Simulation summary

Within r2SCAN, Cd_Si at the perfect screw dislocation in elemental silicon (Fd-3m) (Burgers vector 1/2⟨110⟩, line along ⟨110⟩, core structure: glide set, reconstructed with a double period, one defect per 15.4 Å of line) (remark: not checked against measurements) is found to have a Fermi level above the bulk VBM at which the defect in the bulk changes between charge states +1 and 0 of 0.07 eV, a Fermi level above the bulk VBM at which the defect in the bulk changes between charge states 0 and -1 of 0.30 eV and a Fermi level above the bulk VBM at which the defect in the bulk changes between charge states -1 and -2 of 0.63 eV.